{"formula": "ReB(10-10)", "sg": "P-6m2", "xc": "r2SCAN", "surface energy γ [J/m²]": 3.25}
{"formula": "IrTe3(210)", "sg": "Pca21", "xc": "r2SCAN+rVV10", "remark": "perhaps lowered by a distortion", "surface energy γ [J/m²]": 0.70}
{"formula": "In4CaNaN4(10-2)", "sg": "P2/m", "xc": "r2SCAN+rVV10", "surface energy γ [J/m²]": 0.99}
{"formula": "ScIrSe3", "sg": "Pna21", "case": "(001) surface", "xc": "r2SCAN+rVV10", "remark": "may be polar", "surface energy γ [J/m²]": 0.73}
{"formula": "beryllium orthovanadate(010)", "sg": "C2", "xc": "r2SCAN", "surface energy γ [J/m²]": 0.62}
{"formula": "ZnBiO3(0001)", "sg": "R3", "xc": "r2SCAN", "surface energy γ [J/m²]": 0.55}
{"formula": "ReWB(211)", "sg": "Ima2", "xc": "r2SCAN", "surface energy γ [J/m²]": 3.38}
{"formula": "Al2BeSe4(211)", "sg": "Fd-3m", "xc": "r2SCAN", "remark": "perhaps lowered by a distortion", "surface energy γ [J/m²]": 0.34}
{"formula": "Ru3BaGe2(10-10)", "sg": "P6/mmm", "xc": "r2SCAN", "surface energy γ [J/m²]": 1.60}
{"formula": "Al4Ga2Ru9Fe2Ta(-111)", "sg": "P-1", "xc": "r2SCAN", "surface energy γ [J/m²]": 2.80}
{"formula": "Rh2NiY3(02-21)", "sg": "P-3m1", "case": "treated as non-magnetic", "xc": "r2SCAN", "surface energy γ [J/m²]": 1.42}
{"formula": "AlMnLiF6(11-20)", "sg": "P321", "xc": "r2SCAN+U", "surface energy γ [J/m²]": 0.71}